According to PBEsol+DMFT, tetragonal Re4Fe2PtPd3 (P4mm, No. 99) has a highest long-lived on-site d-electron moment in the paramagnetic (PM) phase of 1.531 μB and a largest instantaneous d-shell moment m_inst of 2.169 μB.

According to PBEsol+DMFT, tetragonal Co3Rh5 (P4/mmm, No. 123) has a highest long-lived on-site d-electron moment in the paramagnetic (PM) phase of 0.802 μB, a largest instantaneous d-shell moment m_inst of 1.696 μB and a quasiparticle mass enhancement of 1.817.

According to PBEsol+DMFT, V5MnOs4 (P4/mmm) has a highest long-lived on-site d-electron moment in the paramagnetic (PM) phase of 0.294 μB, a largest instantaneous d-shell moment m_inst of 1.901 μB and a quasiparticle mass enhancement of 1.254.

At the PBEsol+DMFT level, cubic Cs2AuRhF6 (Fm-3m, No. 225) shows a highest long-lived on-site d-electron moment in the paramagnetic (PM) phase of 0.000 μB and a largest instantaneous d-shell moment m_inst of 0.817 μB.

At the PBEsol+DMFT level, trigonal CsMnFeO6 (P-31c, No. 163) (remark: not the ground state) shows a highest long-lived on-site d-electron moment in the paramagnetic (PM) phase of 2.369 μB and a largest instantaneous d-shell moment m_inst of 2.786 μB.

According to PBEsol+DMFT, rhombohedral Pd2S3 (R-3m, No. 166) has a highest long-lived on-site d-electron moment in the paramagnetic (PM) phase of 0.074 μB, a largest instantaneous d-shell moment m_inst of 0.974 μB and a quasiparticle mass enhancement of 1.074.

According to PBEsol+DMFT, Nb5Au3 (P4/mmm) has a highest long-lived on-site d-electron moment in the paramagnetic (PM) phase of 0.124 μB, a largest instantaneous d-shell moment m_inst of 1.753 μB and a quasiparticle mass enhancement of 1.105.

At the PBEsol+DMFT level, HfNbCrN3 (C2) shows a highest long-lived on-site d-electron moment in the paramagnetic (PM) phase of 2.436 μB and a largest instantaneous d-shell moment m_inst of 2.823 μB.

According to PBEsol+DMFT, monoclinic Cs2CoSeSF (Cm, No. 8) has a highest long-lived on-site d-electron moment in the paramagnetic (PM) phase of 0.042 μB and a largest instantaneous d-shell moment m_inst of 1.333 μB.

According to PBEsol+DMFT, tetragonal Fe4Ni2GaGe (P-4m2, No. 115) has a highest long-lived on-site d-electron moment in the paramagnetic (PM) phase of 2.439 μB and a largest instantaneous d-shell moment m_inst of 2.678 μB.

According to PBEsol+DMFT, rhombohedral Hf2Re3Fe (R-3m, No. 166) (lattice parameters set to Hf2Mn3Fe values) has a highest long-lived on-site d-electron moment in the paramagnetic (PM) phase of 0.739 μB, a largest instantaneous d-shell moment m_inst of 1.880 μB and a quasiparticle mass enhancement of 1.355.

According to PBEsol+DMFT, orthorhombic HfTiVN4 (Cmc2_1, No. 36) has a highest long-lived on-site d-electron moment in the paramagnetic (PM) phase of 0.205 μB, a largest instantaneous d-shell moment m_inst of 1.612 μB and a quasiparticle mass enhancement of 1.223.

At the PBEsol+DMFT level, tetragonal ZnCrSi4O10 (P4/ncc, No. 130) shows a highest long-lived on-site d-electron moment in the paramagnetic (PM) phase of 3.917 μB and a largest instantaneous d-shell moment m_inst of 3.969 μB.

At the PBEsol+DMFT level, Zr6RuSi2 (P-62m) shows a highest long-lived on-site d-electron moment in the paramagnetic (PM) phase of 0.058 μB, a largest instantaneous d-shell moment m_inst of 1.498 μB and a quasiparticle mass enhancement of 1.012.

At the PBEsol+DMFT level, Pb2Mn2STe3 (C2/m) (on the lattice of Pb2Cd2STe3) shows a highest long-lived on-site d-electron moment in the paramagnetic (PM) phase of 4.861 μB and a largest instantaneous d-shell moment m_inst of 4.876 μB.

According to PBEsol+DMFT, TaFe4Zn (F-43m) has a highest long-lived on-site d-electron moment in the paramagnetic (PM) phase of 0.990 μB, a largest instantaneous d-shell moment m_inst of 1.997 μB and a quasiparticle mass enhancement of 2.401.